{"formula": "Mn2VPO7", "sg": "#8", "xc": "PBE", "net spin moment [μ_B/atom]": 0.91}
{"formula": "hcp Cd", "sg": "P63/mmc", "case": "(0001) surface, 16.9 Å film", "xc": "MACE-MPA-0 (machine-learned potential)", "surface energy γ [J/m^2]": 0.21, "experimental value": "Cd (phase not stated): mean surface energy 0.675 J/m² (563 to 573 K)"}
{"formula": "As2Se3", "sg": "R-3m", "case": "sheet, 1 layer", "xc": "PBE+D3(BJ)", "E_form [eV atom⁻¹]": -0.06}
{"formula": "Al2PAs", "sg": "Pmn21", "xc": "PBEsol", "remark": "doubtful", "hole eff. mass (directional harmonic avg.) [m₀]": 0.448}
{"formula": "CaHfNi10", "sg": "#191", "case": "Cd_Ni (site 1 of 3), with 10% cadmium", "xc": "LAK", "remark": "doubtful", "net spin magnetisation per cell [Bohr magnetons]": 3.344}
{"formula": "gamma-Ni2SiO4", "case": "Bi_Ni, substitution level 1/8", "xc": "PBE", "net spin magnetisation per cell [Bohr magnetons]": 13, "maximum spin magnetic moment on a single atom [Bohr magnetons]": 1.603}
{"formula": "Zn4Hg4S4Te3Se", "sg": "P3m1", "xc": "HSE06", "remark": "doubtful: it includes the strain energy of another functional's geometry", "energy of mixing ΔE_mix (reference states: ZnHgSSe and ZnHgSTe, both in space group P3m1) [meV atom⁻¹]": 1.530}
{"formula": "2H-ZnSe", "xc": "PBE", "E_form [eV atom⁻¹]": -0.71, "experimental value": "ZnSe (α, F-43m): formation enthalpy -157.8 kJ/mol, or -0.8177 eV/atom (298.15 K, second-law evaluation, uncertainty 13, torsion-effusion vapour pressure)"}